DFT-r2SCAN gives RuMo4Ni [P3m1, no. 156] (external pressure of 7.5 GPa) a change in volume of -2.708 %.

DFT-r2SCAN predicts that Ti8Co7Ir [I4/mmm, no. 139] (external pressure of 8 GPa) has a change in volume of -4.186 %.

DFT-HSE06 gives ordered Si0.2Ge0.8 [R-3m, no. 166] (external pressure of 1.5 GPa) a change in volume of -1.868 %.

DFT-r2SCAN predicts that HfTiPt9In [I4/mmm, no. 139] (external pressure of 4 GPa) has a change in volume of -1.584 %.